a-SiO2 after densification, one Cl2 molecule, min.-energy site, 1 cell, d(center–nearest atom) = 2.53 Å in pristine glass, min. contact d(Cl···O) = 2.89 Å by r²SCAN on r²SCAN+rVV10 geometries (remark: not checked against measurements; the glass is a bond-switching model; for the intact gas, which may also react with the glass) -> energy of solution from the gas phase (negative if energetically favourable) 0.29 eV
H interstitial in low-density amorphous InGaZnO4 (5.24 g/cm³), mean across sites by HSE06 (relaxed in HSE06) (remark: a learned potential made the glass; not checked against measurements; some of its traps are shallow in r2SCAN, and may ionise in a larger cell) -> total energy of the O–H configuration with two electrons trapped nearby minus that of the hydride, both at charge -1 -0.64 eV
polar o-phase (Pca21) ZrO2 (101) film with 10 layers of metal ions and vacuum on both sides, bare slab, polar direction along c, face labels follow the polarization of the bulk-truncated structure by r²SCAN+rVV10 (remark: not checked against measurements; the film left that phase as it relaxed, and what it became depends on the search) -> interlayer spacing between cation layers 1 and 2 (numbered from the positively polarized surface) 1.333 Å, interlayer spacing between cation layers 2 and 3 (numbered from the positively polarized surface) 2.208 Å, interlayer spacing between cation layers 3 and 4 (numbered from the positively polarized surface) 1.524 Å, interlayer spacing between cation layers 4 and 5 (numbered from the positively polarized surface) 2.095 Å, interlayer spacing between cation layers 5 and 6 (numbered from the positively polarized surface) 1.568 Å, interlayer spacing between cation layers 6 and 7 (numbered from the positively polarized surface) 2.095 Å
In8IrLa2 (P4/mmm, tetragonal), structure optimized with r2SCAN by r²SCAN + Boltzmann transport with a constant mean free path (remark: not checked against measurements) -> Δρ_⊥/ρ_0 (orbital, averaged over three axes, Bλ = 100 T·nm) 3.7 %, Δρ_⊥/ρ_0 (orbital, averaged over three axes, Bλ = 1000 T·nm) 74 %, three-axis-averaged longitudinal orbital magnetoresistance at Bλ = 100 T·nm 1.8 %, three-axis-averaged longitudinal orbital magnetoresistance at Bλ = 1000 T·nm 24 %